Cs2NaVI6 (space group P-3m1, No. 164), strained +1.5% in shear between [1-100] and [0001]; LDA (remark: doubtful: the average over energy may be far from the value at the Fermi level itself, and can even change the other way); density of states within about 0.2 eV of the Fermi energy: 0.734 states/eV per atom
IrNiCu2 (space group C2/m, No. 12), +1% (100) biaxial strain; vdW-DF-cx; density of states within about 0.2 eV of the Fermi energy: 1.056 states/eV per atom; mean Fermi velocity ⟨v_F⟩: 2.693 10⁵ m/s